| formula | symmetry | method | remark | E<sub>f</sub> [eV atom⁻¹] |
|---|---|---|---|---|
| RhAgRb<sub>2</sub>F<sub>6</sub> | #225 | GGA-PBEsol | - | -2.0 |
| SnSc<sub>2</sub>Se | #166 | SCAN+rVV10 | doubtful: it includes the strain energy of another functional's geometry | -1.2 |
| SnSc<sub>2</sub>Se<sub>4</sub> | #12 | PET-OMat-S (machine-learned potential) | - | -1.3 |
| BaSr<sub>4</sub>S<sub>5</sub> | #139 | rSCAN | doubtful: it includes the strain energy of another functional's geometry | -2.4 |
| VTiTa<sub>4</sub>N<sub>6</sub> | #174 | GGA-PBEsol | - | -1.4 |
| Mg4MoTeO10 | Amm2 | DFT-LDA | doubtful: it includes the strain energy of another functional's geometry | -2.4 |
| Zn<sub>6</sub>SeS<sub>5</sub> | #157 | GGA-PBEsol | - | -0.8 |
| SnPb<sub>3</sub>S<sub>4</sub> | #123 | PET-OMAD-S (machine-learned potential) | - | -0.5 |
| NbTaCs<sub>2</sub>O<sub>6</sub> | #38 | MACE-MPA-0+D3(BJ) (machine-learned potential) | - | -2.6 |
| MnIrV | #194 | r²SCAN | - | -0.1 |
| Tl<sub>2</sub>HSBr | #11 | DFT-LDA | doubtful: it includes the strain energy of another functional's geometry | -0.5 |
| Ba2ZnO3 | Immm | GGA-PBEsol | - | -2.2 |